First-principles data

| Crystal | System | Functional | Remark | r(W···Cl) of the scissile bond in the transition structure [Å] | net atomic Bader charges summed over the adsorbate in the transition state [e] | ΔE_ZPE‡ for the forward reaction [eV] |
|---|---|---|---|---|---|---|
| Cl transfer to the surface (WOCl4* → WOCl3* + Cl*) on the Si-terminated (112) slab of tetragonal WSi2 with a preadsorbed I layer of 5.6 atoms nm⁻² | slab area 1.24 × 10⁻¹⁴ cm² per cell | rev-vdW-DF2 | the layer has a lower arrangement that the search missed; the barrier may be too high, as the path starts above the reactants' lowest state; the saddle has no imaginary mode on a rigid slab; the surface itself rearranges; the layer rearranges into a higher form than its reference, and a lower one may exist; may include a further rebuilding of the surface | 2.72 | -1.18 | 0.00 |